Relaxed structures from a DFT study of these cases:
- a Ga vacancy with added H near the interface of amorphous HfO2 on amorphous InGaZnO4
- a Ga vacancy near the interface of amorphous HfO2 on amorphous InGaZnO4

They can include metastable forms and reference structures, such as a clean host or a free molecule. Learned potentials proposed many of the starting structures, and made any amorphous part.

A periodic cell (Ga19HHf40In20O160Zn20), relaxed in r2SCAN:
260
Lattice="11 0 0 0 11 0 0 0 26.3517" pbc="T T T"
O 7.88 1.038 0.076
O 6.07 8.398 0.109
In 1.727 9.314 0.242
O 4.401 5.716 0.435
O 5.186 0.099 0.473
Ga 0.889 4.346 0.713
O 3.45 8.273 0.669
In 9.544 2.172 0.893
O 10.39 5.606 0.9
Zn 5.231 2.041 0.996
O 0.209 7.973 1.126
O 7.63 9.789 1.545
Zn 6.994 7.519 1.607
O 7.195 5.439 1.698
In 4.839 9.581 1.822
In 1.887 1.057 1.908
In 9.707 9.567 1.87
O 0.752 10.307 1.86
O 0.757 2.859 1.99
O 1.861 5.382 1.978
Zn 7.266 0.615 2.053
O 3.662 2.173 2.2
In 3.656 6.613 2.206
Ga 9.009 5.53 2.253
O 8.791 7.476 2.325
O 6.628 2.437 2.361
Ga 0.666 6.779 2.476
O 9.248 0.871 2.658
O 9.229 3.676 2.656
O 5.373 7.77 2.789
O 3.207 10.471 2.839
Zn 2.956 3.792 2.906
Zn 6.204 4.229 2.918
O 1.995 7.847 3.128
O 5.863 10.89 3.395
O 4.516 4.902 3.469
O 10.471 5.951 3.65
Ga 1.621 9.635 3.587
Zn 4.237 0.959 3.721
In 0.105 3.855 3.803
Zn 8.15 2.471 3.868
O 10.333 9.316 3.939
O 1.209 0.665 4.1
O 7.679 6.019 4.543
In 10.188 0.395 4.62
O 1.997 4.04 4.588
In 9.143 7.624 4.556
In 5.802 7.225 4.768
Ga 6.841 10.418 4.857
O 6.774 3.311 5.042
O 3.684 6.863 4.952
O 7.304 8.692 4.994
O 8.168 0.722 5.247
O 10.189 2.693 5.238
O 3.737 1.765 5.39
O 2.087 9.49 5.43
In 3.655 4.85 5.554
Ga 7.279 4.849 5.912
In 2.005 0.674 6.095
Zn 5.418 2.209 6.078
Ga 2.996 8.058 6.122
O 5.962 0.129 6.334
O 5.647 5.643 6.322
O 9.904 7.551 6.52
O 10.965 10.763 6.525
O 4.757 8.513 6.724
Zn 0.367 8.821 6.875
Ga 10.605 3.143 6.987
Ga 7.714 1.02 7.109
O 8.333 4.932 7.425
O 1.83 7.486 7.407
Ga 4.854 10.189 7.477
O 0.974 1.988 7.617
O 3.279 4.536 7.567
O 0.026 4.843 7.555
O 6.434 2.288 7.729
Ga 9.707 6.203 7.723
Zn 5.559 7 7.732
O 3.118 10.771 7.706
O 9.169 2.215 7.79
Zn 1.737 5.659 8.101
O 8.427 10.637 8.088
In 10.374 0.444 8.455
O 7.212 7.283 8.676
O 0.543 9.591 8.906
In 7.79 3.507 8.957
O 5.715 10.464 9.06
Zn 1.966 2.316 9.202
Ga 2.338 10.036 9.24
Ga 4.192 4.554 9.254
O 4.515 6.475 9.255
In 7.499 9.213 9.268
O 10.165 6.856 9.44
Zn 5.485 1.46 9.476
O 3.894 2.705 9.579
O 6.079 4.497 10.003
O 3.593 8.941 9.981
O 2.449 5.339 10.089
O 2.136 0.509 10.284
O 7.181 1.967 10.3
Ga 10.868 8.58 10.347
O 10.118 0.994 10.438
Ga 3.179 7.138 10.508
In 6.345 6.597 10.566
O 8.96 4.048 10.659
O 9.09 9.223 10.66
Ga 9.608 5.782 10.844
O 1.259 2.789 10.983
O 1.43 7.697 10.999
Ga 4.87 9.877 11.046
O 6.352 8.733 11.071
In 8.325 0.593 11.347
O 4.999 0.702 11.297
Zn 0.647 0.466 11.568
In 3.333 1.87 11.601
Ga 1.684 4.451 11.63
Zn 6.915 3.363 11.741
O 8.164 6.531 11.688
O 0.008 5.268 11.915
O 4.537 6.734 11.896
O 0.19 9.629 12.015
O 3.408 3.912 12.257
In 9.976 3.224 12.449
In 8.653 8.569 12.713
O 4.219 9.46 12.759
O 8.093 2.151 12.862
Ga 4.476 5.208 12.895
Zn 1.156 8.257 12.901
O 7.742 10.499 12.97
O 6.21 4.522 13.14
O 10.773 1.342 13.195
O 2.527 0.939 13.276
O 10.34 7.464 13.441
Zn 5.539 8.296 13.38
O 2.018 6.602 13.473
H 10.202 0.686 13.633
O 0.967 3.772 13.567
Zn 7.776 5.839 13.734
O 7.202 7.673 13.894
O 9.353 4.601 13.98
Hf 0.178 5.726 14.143
Zn 3.257 10.296 14.157
Hf 7.412 0.895 14.58
Hf 1.438 2.043 14.561
O 4.279 5.485 14.731
O 1.894 8.841 14.726
O 5.609 2.223 15.024
O 4.739 8.196 15.234
Hf 3.005 7.109 15.27
O 8.917 10.877 15.314
Hf 5.698 4.197 15.381
O 0.727 0.364 15.623
O 8.365 2.356 15.693
O 7.338 5.22 15.716
O 6.069 10.807 15.741
O 1.647 5.622 15.821
O 2.869 2.608 15.85
O 10.99 2.772 15.877
O 10.189 5.98 15.937
O 3.354 10.721 16.047
Hf 9.195 4.194 16.178
Hf 9.946 1.066 16.491
Hf 4.56 1.23 16.513
Hf 5.855 8.993 16.733
Hf 1.292 9.722 16.696
O 7.534 8.016 16.912
O 2.421 7.822 17.128
O 10.82 8.222 17.131
O 5.378 4.2 17.31
Hf 0.606 6.375 17.437
Hf 1.78 3.328 17.511
O 10.91 4.294 17.644
O 5.086 7.358 17.837
O 10.457 10.554 17.808
O 5.869 1.428 18.04
O 8.325 4.559 17.964
Hf 6.783 6.051 18.085
Hf 9.055 8.718 18.127
O 9.349 1.946 18.267
O 3.481 2.232 18.26
O 2.248 10.234 18.339
O 5.12 9.869 18.501
O 2.137 5.106 18.56
O 7.966 10.362 18.563
O 1.04 1.986 18.72
Hf 3.551 8.467 18.981
Hf 5.23 3.18 19.142
O 8.125 7.13 19.169
Hf 9.84 3.743 19.288
O 10.606 6.081 19.311
Hf 9.669 0.414 19.608
Hf 6.32 0.208 19.737
Hf 2.567 0.81 19.675
O 5.855 5.249 19.651
O 1.677 7.737 19.68
O 9.984 8.841 19.979
O 6.853 2.47 20.162
O 4.569 1.238 20.37
Hf 1.397 5.733 20.374
O 8.661 4.751 20.544
O 0.506 0.126 20.597
O 4.286 7.56 20.624
O 3.008 9.889 20.6
O 0.44 4.005 20.734
O 9.691 2.181 20.754
O 4.17 3.803 20.777
O 8.121 0.14 20.913
Hf 9.27 6.677 20.888
Hf 0.802 9.086 21.02
O 2.279 1.952 21.389
O 5.991 9.893 21.436
Hf 4.691 5.693 21.557
Hf 7.55 3.513 21.72
O 0.176 6.991 21.749
O 7.908 7.806 21.845
Hf 0.387 2.211 21.858
O 2.569 5.913 21.983
Hf 4.191 9.199 22.238
Hf 4.132 2.307 22.309
O 6.527 5.183 22.261
Hf 7.915 9.756 22.385
O 2.086 8.665 22.596
O 10.069 9.528 22.575
O 4.04 0.197 22.834
O 6.168 2.399 22.876
O 8.969 5.635 22.868
O 5.097 7.364 23.076
O 4.164 4.265 23.201
O 8.712 2.882 23.261
Hf 1.543 6.94 23.442
O 0.613 0.794 23.453
O 0.406 3.373 23.513
Hf 7.259 6.705 23.543
O 8.513 0.1 24.021
O 7.262 8.742 24.111
O 3.265 2.098 24.288
Hf 9.7 4.405 24.338
Hf 10.404 10.404 24.37
O 3.97 9.246 24.504
O 6.122 0.293 24.572
Hf 7.306 1.986 24.576
O 0.106 6.007 24.606
O 2.968 6.323 24.7
Hf 4.123 0.222 24.862
O 5.899 5.819 24.875
O 0.615 8.621 24.889
Hf 1.205 2.055 24.996
Hf 4.016 4.34 25.164
O 8.489 6.337 25.269
Hf 4.593 7.407 25.309
O 8.25 3.587 25.622
O 5.581 3.057 25.722
Hf 7.279 10.01 25.777
O 10.79 0.809 25.921
O 10.758 3.348 25.925
Hf 10.16 7.262 25.868
O 9.302 9.244 25.917
O 2.275 3.68 26.006
O 2.382 0.374 26.113
Zn 6.883 4.843 26.242

A periodic cell (Ga19HHf40In20O160Zn20), relaxed in r2SCAN:
260
Lattice="11 0 0 0 11 0 0 0 26.3517" pbc="T T T"
O 7.869 1.031 0.067
O 6.059 8.385 0.104
In 1.727 9.301 0.225
O 4.4 5.697 0.43
O 5.186 0.082 0.466
Ga 0.887 4.329 0.709
O 3.445 8.256 0.663
In 9.537 2.156 0.88
O 10.393 5.592 0.893
Zn 5.239 2.024 0.986
O 0.207 7.96 1.118
O 7.625 9.772 1.538
Zn 6.986 7.494 1.592
O 7.19 5.417 1.686
In 4.847 9.559 1.815
In 1.896 1.039 1.897
In 9.707 9.557 1.853
O 0.761 10.287 1.852
O 0.764 2.84 1.984
O 1.857 5.359 1.984
Zn 7.267 0.596 2.053
O 3.668 2.158 2.194
Ga 9.006 5.506 2.234
In 3.652 6.593 2.195
O 8.785 7.451 2.308
O 6.623 2.417 2.367
Ga 0.662 6.764 2.465
O 9.254 0.849 2.638
O 9.228 3.656 2.643
O 5.369 7.744 2.785
O 3.22 10.449 2.838
Zn 2.964 3.773 2.913
Zn 6.197 4.212 2.904
O 1.997 7.822 3.123
O 5.869 10.865 3.396
O 4.519 4.887 3.48
O 10.467 5.931 3.638
Ga 1.635 9.612 3.573
Zn 4.255 0.948 3.707
In 0.113 3.845 3.785
Zn 8.15 2.457 3.863
O 10.326 9.294 3.923
O 1.229 0.63 4.085
O 7.666 5.987 4.54
In 9.127 7.603 4.523
In 10.197 0.38 4.586
O 2.001 4.008 4.596
In 5.794 7.189 4.763
Ga 6.848 10.389 4.854
O 3.682 6.833 4.966
O 7.295 8.658 4.987
O 6.777 3.276 5.051
O 8.179 0.688 5.237
O 10.199 2.654 5.198
O 3.758 1.745 5.385
O 2.075 9.442 5.433
In 3.651 4.823 5.573
Ga 7.266 4.819 5.911
In 2.03 0.644 6.071
Zn 5.435 2.171 6.091
Ga 3.011 8.027 6.144
O 5.986 0.097 6.345
O 5.648 5.625 6.348
O 9.924 7.519 6.473
O 10.976 10.75 6.485
O 4.766 8.485 6.739
Zn 0.389 8.8 6.776
Ga 10.636 3.086 6.943
Ga 7.738 0.981 7.102
O 8.325 4.912 7.422
O 1.827 7.447 7.41
O 0.058 4.794 7.473
Ga 4.895 10.153 7.498
O 1.014 1.956 7.587
O 3.279 4.5 7.596
Ga 9.74 6.13 7.625
O 6.465 2.252 7.736
O 3.154 10.748 7.685
O 9.191 2.185 7.753
Zn 5.606 6.998 7.754
Zn 1.739 5.627 8.117
O 8.455 10.583 8.073
In 10.397 0.403 8.41
O 7.22 7.329 8.738
O 0.573 9.552 8.84
In 7.824 3.471 8.959
Zn 2.093 2.349 9.104
O 5.742 10.429 9.087
Ga 2.346 10.046 9.213
Ga 4.206 4.571 9.286
O 4.517 6.486 9.271
O 10.173 6.748 9.356
In 7.597 9.238 9.374
Zn 5.546 1.431 9.478
O 3.973 2.713 9.575
O 6.097 4.506 10.03
O 3.575 8.959 10.024
O 2.427 5.365 10.108
Ga 10.899 8.372 10.123
O 2.159 0.555 10.215
O 10.098 0.983 10.343
O 7.224 1.956 10.317
Ga 3.144 7.15 10.52
In 6.33 6.618 10.594
O 8.959 4.044 10.657
O 9.318 9.129 10.746
Ga 9.576 5.775 10.832
O 1.386 2.809 10.919
O 1.376 7.736 11.006
O 6.417 8.775 11.123
Ga 4.906 9.895 11.054
O 5.026 0.718 11.299
In 8.441 0.721 11.489
Zn 0.659 0.907 11.485
In 3.409 1.933 11.611
Zn 6.812 3.392 11.719
Ga 1.663 4.464 11.697
O 8.154 6.538 11.691
H 1.918 10.049 11.804
O 10.969 5.293 11.922
O 4.523 6.797 11.91
O 3.448 3.981 12.205
O 1.016 10.065 12.158
In 9.836 3.33 12.559
In 8.588 8.554 12.725
O 4.17 9.508 12.755
O 7.94 2.242 12.92
Ga 4.437 5.28 12.935
Zn 1.154 8.309 12.956
O 7.792 10.532 13.002
O 10.735 1.549 13.053
O 6.176 4.582 13.153
O 2.654 1.096 13.354
O 10.358 7.584 13.412
Zn 5.463 8.318 13.407
O 2.043 6.62 13.49
O 1.035 3.918 13.597
Zn 7.7 5.879 13.779
O 7.136 7.7 13.909
O 9.311 4.716 14.018
Hf 0.177 5.815 14.155
Zn 3.21 10.361 14.161
Hf 1.284 2.059 14.477
Hf 7.33 0.904 14.621
O 4.264 5.503 14.773
O 1.896 8.857 14.775
O 5.538 2.242 15.028
Hf 2.993 7.126 15.305
O 4.711 8.224 15.263
Hf 5.685 4.207 15.389
O 8.676 10.827 15.538
O 0.623 0.373 15.589
O 8.294 2.393 15.675
O 5.913 10.823 15.707
O 10.866 2.806 15.816
O 7.299 5.265 15.766
O 1.62 5.666 15.845
O 2.743 2.588 15.857
O 10.171 6.023 15.955
O 3.236 10.742 16.069
Hf 9.183 4.224 16.183
Hf 9.86 1.065 16.471
Hf 4.455 1.264 16.498
Hf 5.839 9.019 16.745
Hf 1.264 9.772 16.691
O 7.513 8.028 16.913
O 10.803 8.254 17.132
O 2.4 7.844 17.161
O 5.328 4.197 17.305
Hf 1.761 3.343 17.509
Hf 0.594 6.413 17.454
O 10.897 4.301 17.625
O 5.067 7.374 17.831
O 10.427 10.582 17.821
O 5.802 1.426 18.02
O 8.314 4.569 17.974
Hf 6.778 6.068 18.065
Hf 9.034 8.747 18.113
O 9.322 1.965 18.256
O 3.442 2.253 18.27
O 2.217 10.257 18.355
O 5.093 9.871 18.516
O 2.127 5.12 18.566
O 7.928 10.374 18.579
O 1.006 2.007 18.731
Hf 3.521 8.478 18.981
Hf 5.204 3.189 19.132
O 8.117 7.138 19.154
Hf 9.831 3.758 19.283
O 10.59 6.065 19.31
Hf 9.64 0.439 19.601
O 5.838 5.255 19.636
Hf 6.291 0.218 19.736
Hf 2.531 0.827 19.682
O 1.648 7.74 19.685
O 9.964 8.831 19.973
O 6.828 2.461 20.142
O 4.537 1.244 20.371
Hf 1.387 5.732 20.378
O 8.646 4.758 20.545
O 0.469 0.142 20.605
O 4.266 7.566 20.621
O 2.973 9.896 20.607
O 0.425 4.008 20.742
O 9.654 2.204 20.751
O 4.152 3.807 20.772
O 8.1 0.152 20.922
Hf 9.255 6.687 20.878
Hf 0.774 9.092 21.024
O 2.255 1.96 21.403
O 5.971 9.896 21.433
Hf 4.687 5.693 21.545
Hf 7.543 3.497 21.7
O 0.16 6.988 21.749
O 7.884 7.805 21.836
Hf 0.358 2.213 21.857
O 2.562 5.913 21.982
Hf 4.17 9.195 22.23
Hf 4.117 2.308 22.303
O 6.521 5.173 22.25
Hf 7.895 9.755 22.377
O 2.067 8.663 22.595
O 10.056 9.52 22.569
O 4.022 0.194 22.83
O 6.159 2.392 22.865
O 8.961 5.642 22.871
O 5.084 7.358 23.069
O 8.705 2.878 23.249
O 4.157 4.261 23.194
O 0.597 0.789 23.449
Hf 1.531 6.935 23.437
O 0.395 3.369 23.514
Hf 7.251 6.698 23.535
O 8.505 0.096 24.015
O 7.254 8.736 24.108
O 3.259 2.095 24.288
Hf 9.69 4.4 24.331
Hf 10.393 10.396 24.364
O 3.958 9.24 24.5
O 6.114 0.284 24.562
Hf 7.3 1.977 24.563
O 0.097 5.999 24.603
O 2.956 6.316 24.701
Hf 4.117 0.217 24.854
O 5.888 5.81 24.864
O 0.604 8.612 24.882
Hf 1.196 2.046 24.99
Hf 4.007 4.328 25.155
O 8.476 6.329 25.274
Hf 4.582 7.399 25.297
O 8.243 3.578 25.611
O 5.576 3.047 25.715
Hf 7.268 10.002 25.773
O 10.786 0.794 25.919
O 10.749 3.336 25.922
Hf 10.15 7.252 25.863
O 9.295 9.236 25.912
O 2.267 3.67 25.999
O 2.379 0.365 26.108
Zn 6.872 4.831 26.228

A periodic cell (Ga19HHf40In20O160Zn20, charge -1, net moment 1 μB), relaxed in r2SCAN:
260
Lattice="11 0 0 0 11 0 0 0 26.3517" pbc="T T T"
O 7.885 1.052 0.054
O 6.056 8.398 0.104
In 1.726 9.314 0.231
O 4.384 5.707 0.433
O 5.186 0.091 0.469
Ga 0.874 4.335 0.713
O 3.439 8.265 0.668
In 9.548 2.15 0.891
O 10.386 5.6 0.891
Zn 5.234 2.03 0.994
O 0.204 7.966 1.121
O 7.631 9.782 1.529
Zn 6.974 7.486 1.587
O 7.181 5.416 1.685
In 4.849 9.565 1.816
In 1.887 1.042 1.904
In 9.696 9.556 1.857
O 0.746 10.295 1.85
O 0.749 2.839 1.983
O 1.845 5.361 1.989
Zn 7.266 0.602 2.059
O 3.659 2.158 2.201
Ga 8.996 5.511 2.23
In 3.642 6.599 2.2
O 8.778 7.453 2.309
O 6.619 2.425 2.358
Ga 0.651 6.768 2.469
O 9.225 3.664 2.643
O 9.255 0.863 2.652
O 5.361 7.747 2.788
O 3.207 10.445 2.829
Zn 2.958 3.778 2.912
Zn 6.192 4.213 2.918
O 1.985 7.827 3.127
O 5.848 10.861 3.398
O 4.507 4.893 3.478
O 10.459 5.933 3.642
Ga 1.622 9.618 3.578
Zn 4.232 0.937 3.716
Zn 8.141 2.45 3.849
In 0.102 3.847 3.792
O 10.321 9.295 3.925
O 1.225 0.621 4.094
O 7.654 5.991 4.537
In 9.115 7.605 4.52
In 10.188 0.382 4.596
O 1.992 4.006 4.592
In 5.78 7.193 4.767
Ga 6.829 10.389 4.854
O 6.759 3.281 5.021
O 3.666 6.832 4.965
O 7.285 8.659 4.988
O 8.161 0.687 5.235
O 10.194 2.646 5.201
O 3.734 1.733 5.394
O 2.071 9.44 5.437
In 3.636 4.822 5.577
Ga 7.253 4.813 5.897
In 2.018 0.622 6.098
Zn 5.422 2.164 6.075
Ga 2.997 8.02 6.15
O 5.955 0.094 6.334
O 5.634 5.614 6.336
O 9.912 7.518 6.471
O 10.959 10.75 6.489
O 4.754 8.477 6.734
Zn 0.377 8.805 6.781
Ga 10.626 3.067 6.951
Ga 7.726 0.975 7.101
O 0.062 4.781 7.44
O 8.327 4.895 7.395
O 1.807 7.438 7.406
Ga 4.864 10.149 7.5
O 0.996 1.935 7.605
O 3.263 4.503 7.596
Ga 9.742 6.109 7.598
O 6.465 2.263 7.7
O 3.121 10.727 7.731
O 9.186 2.171 7.766
Zn 5.576 6.978 7.753
Zn 1.727 5.622 8.128
O 8.456 10.574 8.053
In 10.387 0.395 8.437
O 7.213 7.289 8.708
O 0.564 9.543 8.818
In 7.797 3.472 8.943
O 5.762 10.438 9.047
Zn 2.043 2.279 9.15
Ga 4.189 4.546 9.288
O 4.504 6.449 9.264
O 10.222 6.7 9.333
In 7.566 9.213 9.316
Ga 2.341 9.994 9.289
Zn 5.508 1.406 9.458
O 3.937 2.682 9.548
O 6.09 4.486 10.025
O 3.653 8.925 9.986
O 2.382 5.411 10.122
Ga 10.874 8.341 10.069
O 2.102 0.47 10.307
O 7.188 1.956 10.286
O 10.077 0.932 10.392
Ga 3.146 7.16 10.54
O 9.01 4.015 10.586
In 6.328 6.61 10.586
O 9.286 9.072 10.672
Ga 9.598 5.743 10.811
O 1.369 2.779 10.931
O 1.405 7.967 11.012
O 6.442 8.766 11.085
Ga 4.909 9.86 11.11
O 5.026 0.687 11.298
In 8.346 0.676 11.432
Zn 0.616 0.771 11.579
In 3.379 1.863 11.592
Zn 6.745 3.345 11.711
Ga 1.686 4.428 11.676
O 8.17 6.493 11.662
O 10.985 5.259 11.914
O 4.526 6.763 11.882
O 3.502 3.945 12.128
In 9.803 3.291 12.484
O 0.316 10.075 12.638
In 8.638 8.549 12.68
O 4.224 9.443 12.797
O 7.929 2.209 12.882
Ga 4.457 5.252 12.901
Zn 1.146 8.373 12.958
O 7.797 10.509 12.998
O 10.786 1.636 13.139
O 6.189 4.561 13.149
O 2.636 1.04 13.345
O 10.368 7.523 13.396
O 2.042 6.693 13.451
Zn 5.55 8.33 13.496
H 0.118 10.443 13.516
O 1.183 3.971 13.599
Zn 7.752 5.846 13.742
O 7.224 7.675 13.889
O 9.37 4.663 13.999
Hf 0.204 5.795 14.131
Zn 3.283 10.356 14.166
Hf 1.356 2.12 14.464
Hf 7.388 0.892 14.617
O 4.261 5.517 14.732
O 1.921 8.878 14.763
O 5.603 2.257 15.056
Hf 3.015 7.155 15.289
O 4.742 8.22 15.333
Hf 5.685 4.227 15.385
O 0.671 0.351 15.545
O 8.76 10.822 15.503
O 8.403 2.377 15.64
O 7.338 5.224 15.712
O 5.98 10.829 15.723
O 1.647 5.699 15.823
O 2.827 2.608 15.857
O 0.008 2.813 15.888
O 10.194 6.013 15.934
O 3.296 10.741 16.078
Hf 9.21 4.224 16.181
Hf 9.932 1.07 16.452
Hf 4.499 1.269 16.512
Hf 1.3 9.776 16.702
Hf 5.865 9.041 16.788
O 7.529 8.021 16.918
O 10.822 8.259 17.122
O 2.425 7.862 17.156
O 5.37 4.257 17.32
Hf 0.607 6.415 17.438
Hf 1.753 3.334 17.488
O 10.902 4.332 17.646
O 10.463 10.59 17.808
O 5.104 7.402 17.904
O 5.841 1.462 18.032
O 8.32 4.578 17.961
Hf 6.768 6.086 18.096
Hf 9.051 8.748 18.108
O 9.348 1.967 18.237
O 3.463 2.269 18.271
O 2.231 10.267 18.367
O 5.096 9.915 18.533
O 2.127 5.127 18.554
O 7.939 10.374 18.559
O 1.026 2.002 18.724
Hf 3.543 8.495 18.997
Hf 5.216 3.211 19.136
O 8.13 7.157 19.169
Hf 9.828 3.762 19.275
O 10.601 6.109 19.314
Hf 9.665 0.439 19.588
Hf 6.308 0.246 19.736
Hf 2.555 0.841 19.684
O 5.85 5.276 19.669
O 1.672 7.758 19.693
O 9.982 8.876 19.965
O 6.843 2.494 20.154
O 4.558 1.266 20.38
Hf 1.39 5.744 20.364
O 8.652 4.772 20.538
O 0.489 0.158 20.608
O 4.274 7.589 20.648
O 2.991 9.915 20.619
O 9.677 2.202 20.732
O 0.424 4.023 20.737
O 4.161 3.824 20.779
O 8.118 0.159 20.905
Hf 9.265 6.695 20.881
Hf 0.791 9.11 21.023
O 2.266 1.979 21.402
O 5.985 9.918 21.443
Hf 4.686 5.713 21.559
Hf 7.544 3.534 21.713
O 0.165 7.008 21.751
O 7.901 7.818 21.845
Hf 0.367 2.225 21.852
O 2.561 5.923 21.978
Hf 4.182 9.215 22.242
Hf 4.126 2.326 22.31
O 6.518 5.198 22.268
Hf 7.904 9.77 22.372
O 2.078 8.678 22.601
O 10.07 9.533 22.568
O 4.031 0.216 22.839
O 6.167 2.414 22.872
O 8.957 5.64 22.866
O 5.09 7.379 23.085
O 8.726 2.88 23.232
O 4.158 4.278 23.202
O 0.605 0.802 23.447
Hf 1.534 6.948 23.432
O 0.405 3.381 23.513
Hf 7.252 6.718 23.549
O 8.514 0.115 24.002
O 7.26 8.759 24.108
O 3.261 2.113 24.296
Hf 9.694 4.411 24.324
Hf 10.399 10.406 24.361
O 3.961 9.258 24.509
O 6.121 0.302 24.568
Hf 7.323 1.981 24.556
O 0.1 6.01 24.599
O 2.955 6.327 24.698
Hf 4.124 0.234 24.863
O 5.894 5.83 24.877
O 0.611 8.624 24.884
Hf 1.198 2.057 24.99
Hf 4 4.34 25.165
O 8.483 6.359 25.266
Hf 4.581 7.409 25.304
O 8.231 3.605 25.58
O 5.566 3.065 25.73
Hf 7.273 10.016 25.781
O 10.795 0.8 25.917
O 10.739 3.34 25.922
Hf 10.156 7.266 25.859
O 9.301 9.25 25.903
O 2.257 3.683 26.005
O 2.382 0.378 26.113
Zn 6.844 4.812 26.237
